First-principles data

[HSE06] Al4GaIn3P8 (P3m1, trigonal): calculated widest gap near the Fermi level = 1.665 eV, calculated gap between filled and empty levels = 1.665 eV
[HSE06] Bi2AgPtO6 (R3, rhombohedral), neutral O-site vacancy (V(O)) (4-fold site), 30-atom supercell, referenced to the pure elements (remark: doubtful: it includes the strain energy of another functional's geometry): formation energy = 1.41 eV
[WC] PdPtBi2 (P-3m1): density of states within about 0.4 eV of the Fermi level = 0.479 states/eV per atom
[HSE06] CuEuSb (P63/mmc, hexagonal), neutral Sb self-interstitial (Sb(i)), 24-site supercell: spin polarisation near the Fermi level = 34.66 %, net spin moment of the cell = 55.5 μB, largest spin moment on one atom = 6.941 μB
[HSE06] half-Heusler RhScTe: lattice constant a = 6.255 Å, density = 7.477 g/cm³, mean distance to the nearest neighbour = 2.708 Å, mean distance from Sc to its 4 nearest neighbours = 2.708 Å
[PBEsol] Al3GaP4 (Pmm2, orthorhombic), neutral Ga-site vacancy (V(Ga)), 32-atom supercell under -0.75% (100) biaxial strain ({110} of the parent cubic lattice) (remark: doubtful: the moment doesn't fit the electron count, so bands are partly filled on this k-mesh): net spin moment of the cell = 1.889 μB, largest spin moment on one atom = 0.167 μB
[r2SCAN+SOC] Nb4Ta4CN3 (P3m1, trigonal), neutral N-site vacancy (V(N)) (site 2 of 3), 48-site supercell: density of states within about 0.4 eV of the Fermi level = 0.466 states/eV per atom
[r2SCAN] CoSb2O3Br2, S substituting for O (site 2 of 2) in a sheet, 1 in 12 (remark: not the ground state): net spin moment of the cell = 12 μB, largest spin moment on one atom = 2.543 μB
[r2SCAN+SOC] CoGa2 (P21/m), Cd substituting for Ga (11-fold site), 1 in 24: density of states within about 0.4 eV of the Fermi level = 0.403 states/eV per atom
[rev-vdW-DF2] MoTi5 (P-1, triclinic), neutral Mo-site vacancy (V(Mo)), 36-site supercell: density of states within about 0.4 eV of the Fermi level = 1.381 states/eV per atom
[HSE06] CaLa2In9 (P4/mmm), neutral In vacancy (site 3 of 4), 24-atom cell: density of states within about 0.4 eV of the Fermi level = 0.428 states/eV per atom
[HISS] Ti2ZrC3 (I4/mmm, tetragonal), (1 1 0) facet, thickness t = 8.9 Å: work function = 4.30 eV
[r2SCAN] GaZn2LaGe (Imm2, orthorhombic), (0 1 0) facet, thickness t = 6.4 Å: mean distance to the nearest neighbour = 2.683 Å, distance between the film's outermost nuclei = 4.899 Å, shortest distance between two atoms = 2.498 Å
[HSE06+D3] La2PbI2 (C2/m): volume = 41.0 Å³ per atom
[PBEsol] Ga2Fe3Si4 (Cmcm, orthorhombic): volume = 12.2 Å³ per atom
[LDA] Heusler SnCo2Mn: density of states within about 0.4 eV of the Fermi level = 0.542 states/eV per atom, spin polarisation near the Fermi level = 29.15 %, largest spin moment on one atom = 3.055 μB [measured: ordered moment = 3.6 μB (L2_1, for Mn)]
[rVV10] AgC4N3 (Ima2, orthorhombic), substitutional Pt impurity at the Ag site (Pt(Ag)), 1 in every 6 substituted: net spin moment of the cell = 1 μB, largest spin moment on one atom = 0.372 μB
[PBEsol] TiZr3O8 (Fmm2, orthorhombic), substitutional Bi impurity at the Zr site (Bi(Zr)) (4-fold site), 1 in every 6 substituted (remark: doubtful: it relaxed to a cell whose proportions differ from the given one's by over 8%): net spin moment of the cell = 0.997 μB, largest spin moment on one atom = 0.175 μB
[PBEsol] Ga2NiCoIr2FeHf (I212121, orthorhombic): density of states within about 0.4 eV of the Fermi level = 0.582 states/eV per atom, spin polarisation near the Fermi level = -43.18 %, largest spin moment on one atom = 2.574 μB, energy of mixing from HfFeIr2Co2Ga2 and HfFeIr2Ni2Ga2 in the P-4m2 structure = -3.607 meV/atom
[LDA] L12 Fe3Ge, substitutional Zn impurity at the Ge site (Zn(Ge)), with 25% zinc: density of states within about 0.4 eV of the Fermi level = 0.784 states/eV per atom, spin polarisation near the Fermi level = -49.37 %, net spin moment of the cell = 26.72 μB, largest spin moment on one atom = 2.270 μB
[HSEsol] PbTe2 (Pa-3, cubic), (0 0 1) facet, thickness t = 11.4 Å: electron affinity = 3.74 eV
[HSE06] NiSi2 (Fm-3m, cubic), (3 1 1) facet, thickness t = 19.5 Å: calculated band gap = 0.00 eV
[r2SCAN+SOC] HgZnSTe (I212121), neutral S interstitial, 32-atom cell, from the pure elements (remark: doubtful: it includes the strain energy of another functional's geometry): formation energy = 1.04 eV
[HSE06] TlPS3 (Immm, orthorhombic), (1 1 0) facet, thickness t = 5.1 Å: surface energy = 0.03 J/m²
[LDA] Ti2S3 (R-3, rhombohedral), substitutional P impurity at the S site (P(S)), 1 in every 18 substituted: density of states within about 0.4 eV of the Fermi level = 0.639 states/eV per atom
[PBEsol] AgRbO2 (Cmcm, orthorhombic): calculated smallest direct gap = 1.554 eV
[r2SCAN] TiSn3S6Se2 (C2), neutral Sn-on-Se antisite, 24-atom cell, from the pure elements: formation energy = 0.94 eV
[r2SCAN] Al3Pd2RhZr3 (P-62m, hexagonal), (10-10) facet, thickness t = 18.5 Å: surface energy = 2.01 J/m²
[r2SCAN] Sc6ZnTe2 (P-62m), (10-10) surface, 20.0 Å film: work function = 3.46 eV
[LDA] MnNiSTe (R3m), sheet, 3 layers: net magnetic moment = 0.83 μB per atom
[mBEEF] In3As2Sb (P-3m1, trigonal): density of states within about 0.4 eV of the Fermi level = 0.470 states/eV per atom
[r2SCAN] MnPd2Ga (P4/mmm): density of states within about 0.4 eV of the Fermi level = 0.444 states/eV per atom, spin polarisation near the Fermi level = -30.72 %, largest spin moment on one atom = 4.239 μB